Compound  Symmetry  Case  Functional  Result
AuCuSn₂  P3m1  +2% uniaxial strain along [0001], other dimensions held  DFT (r2SCAN)  N(E) within ~0.4 eV of E_F 0.324 states/eV per atom; σ_uniaxial (tensile > 0) 3.204 GPa
VNbS₄  Cmmm  +3% biaxial strain in the (001) plane  DFT (PBE)  lattice constant a 8.554 Å; b lattice parameter 8.632 Å; c lattice constant 3.260 Å; mass per unit volume 3.755 g/cm³; mean nearest-neighbor separation 2.387 Å; d_min(Nb–first shell) 2.427 Å
MgMnOSe  Pm  on the lattice of MgMnOS  DFT (PBE)  mean nearest-neighbor separation 2.212 Å; Se-site bond length averaged over the 6 nearest neighbours 2.578 Å
Sm₃GeNiS₇  P6₃  -  DFT (PBE)  volume 21 A^3/atom